Simulation summary

When CrPoI in F-43m is calculated with r²SCAN+rVV10, the formation energy from the elements is -0.4 eV/atom.
When ZnV2O4 in I41/a is calculated with r²SCAN+U, the formation energy from the elements is -2.3 eV/atom.
When Ti5Co8Rh2In5 in I4/m is calculated with r²SCAN, the formation energy from the elements is -0.4 eV/atom.
We ran r²SCAN+rVV10 on MgSc2S4 in C2/m (no spin) and found that its formation energy from the elements is -2.1 eV/atom.
We ran r²SCAN+rVV10 on Ru3Te5 in Cm and found that its formation energy from the elements is -0.3 eV/atom.
When LaSbO3 in Pnma is calculated with HSE06, the formation energy from the elements is -2.3 eV/atom.
When CaTcO3 in Pnma is calculated with r²SCAN, the formation energy from the elements is -2.4 eV/atom.
We ran r²SCAN+rVV10 on Nb2Te5 in Cmcm and found that its formation energy from the elements is -0.5 eV/atom.